Simulation summary

crystal	system	theory	remark	result
gaseous i-Si4H10	name: isotetrasilane	ωB97M-V//ωB97X-D3(BJ)	not checked against measurements	adiabatic electron affinity (AEA) 0.04 eV; E(neutral) − E(anion) at the anion's equilibrium geometry 1.15 eV
gaseous SiMe2Et	name: ethyldimethylsilicon	ωB97M-V//ωB97X-D3(BJ)	-	adiabatic electron affinity (AEA) 0.98 eV
gaseous Al(OMe)3	name: trimethoxoaluminium	B2GP-PLYP-D3(BJ)//ωB97X-D3(BJ)	not checked against measurements; the ion is at best metastable	adiabatic electron affinity (AEA) 0.02 eV; E(neutral) − E(anion) at the anion's equilibrium geometry 1.15 eV
gaseous ZnEt(vinyl)	name: ethyl(vinyl)zinc	CCSD(T)//ωB97X-D3(BJ)	not checked against measurements; the ion is at best metastable	adiabatic electron affinity (AEA) -0.37 eV; E(neutral) − E(anion) at the anion's equilibrium geometry 0.29 eV
gaseous C2F4	name: tetrafluoroethylene	B2GP-PLYP-D3(BJ)//ωB97X-D3(BJ)	the ion is at best metastable	adiabatic electron affinity (AEA) -0.05 eV
gaseous FeS2	name: iron disulfide	ωB97M-V//ωB97X-D3(BJ)	not checked against measurements; unsure, as CCSD(T) disagrees; a ground state's spin is unsure; spin-contaminated	adiabatic electron affinity (AEA) 3.35 eV
gaseous MoCp2(NH2)2	name: diamidobis(cyclopentadienyl)molybdenum	PBE0-D3(BJ)//ωB97X-D3(BJ)	not checked against measurements; a ground state's spin is unsure	adiabatic electron affinity (AEA) 0.40 eV; E(neutral) − E(anion) at the anion's equilibrium geometry 1.04 eV
gaseous Ir(NH2)2	name: diamidoiridium	CCSD(T)//ωB97X-D3(BJ)	not checked against measurements; spin-contaminated	adiabatic electron affinity (AEA) 1.28 eV; E(neutral) − E(anion) at the anion's equilibrium geometry 1.21 eV
gaseous IrCp(C2H4)2	name: (cyclopentadienyl)bis(ethylene)iridium	B2GP-PLYP-D3(BJ)//ωB97X-D3(BJ)	not checked against measurements; the ion is at best metastable	adiabatic electron affinity (AEA) -0.55 eV; E(neutral) − E(anion) at the anion's equilibrium geometry 0.39 eV
gaseous MoCl(NEt2)	name: chloro(diethylamido)molybdenum	ωB97M-V//ωB97X-D3(BJ)	not checked against measurements; a ground state's spin is unsure	adiabatic electron affinity (AEA) 1.06 eV
gaseous MoI4	name: molybdenum tetraiodide	ωB97M-V//ωB97X-D3(BJ)	not checked against measurements	adiabatic electron affinity (AEA) 3.29 eV
gaseous CH3CHNC(CH3)NHCH(CH3)2	-	ωB97M-V//ωB97X-D3(BJ)	not checked against measurements	adiabatic electron affinity (AEA) 0.00 eV
gaseous HSCH2CH2S	-	ωB97M-V//ωB97X-D3(BJ)	not checked against measurements	adiabatic electron affinity (AEA) 2.29 eV
gaseous Hf(NMe2)(OMe)	name: (dimethylamido)(methoxo)hafnium	CCSD(T)//ωB97X-D3(BJ)	not checked against measurements; more diffuse functions might bind the anion more	adiabatic electron affinity (AEA) 0.05 eV; E(neutral) − E(anion) at the anion's equilibrium geometry 0.19 eV
gaseous tBu-amd	name: the neutral radical of the N,N'-di-tert-butylacetamidinato ligand	PBE0-D3(BJ)//ωB97X-D3(BJ)	this method's mean absolute error is over its lab check's limit	adiabatic electron affinity (AEA) 1.87 eV
gaseous ClO2	name: chlorine dioxide	CCSD(T)//ωB97X-D3(BJ)	-	adiabatic electron affinity (AEA) 2.14 eV
gaseous GaMe2(NH2)	name: amidodimethylgallium	B2GP-PLYP-D3(BJ)//ωB97X-D3(BJ)	not checked against measurements; the ion is at best metastable	adiabatic electron affinity (AEA) -0.34 eV; E(neutral) − E(anion) at the anion's equilibrium geometry 0.39 eV
gaseous BCl2(OiPr)	name: dichloro(isopropoxy)borane	CCSD(T)//ωB97X-D3(BJ)	not checked against measurements; the ion is at best metastable; a dipole-bound anion wouldn't show in this basis	adiabatic electron affinity (AEA) -0.30 eV
gaseous Ni(CO)3(PH3)	name: tricarbonyl(phosphine)nickel	PBE0-D3(BJ)//ωB97X-D3(BJ)	not checked against measurements	adiabatic EA (anion relaxes to weakly associated fragments) 0.38 eV; anion VDE (anion is a weakly bound complex of fragments) 1.36 eV
gaseous Ir(C2H4)	name: (ethylene)iridium	CCSD(T)//ωB97X-D3(BJ)	not checked against measurements; a ground state's spin is unsure	adiabatic electron affinity (AEA) 0.88 eV; E(neutral) − E(anion) at the anion's equilibrium geometry 0.87 eV
gaseous SO	name: sulfur monoxide	B2GP-PLYP-D3(BJ)//ωB97X-D3(BJ)	-	adiabatic electron affinity (AEA) 1.02 eV
gaseous CoF2(NH2)	name: amidodifluorocobalt	ωB97M-V//ωB97X-D3(BJ)	not checked against measurements; a structure keeps a stray imaginary mode	adiabatic electron affinity (AEA) 2.94 eV
gaseous CFCl2	name: dichlorofluoromethyl radical	PBE0-D3(BJ)//ωB97X-D3(BJ)	this method's mean absolute error is over its lab check's limit	adiabatic electron affinity (AEA) 1.84 eV
gaseous Si(CH2SiMe3)F3	name: trifluoro(trimethylsilylmethyl)silane	ωB97M-V//ωB97X-D3(BJ)	the ion is at best metastable; a dipole-bound anion wouldn't show in this basis	adiabatic electron affinity (AEA) -0.86 eV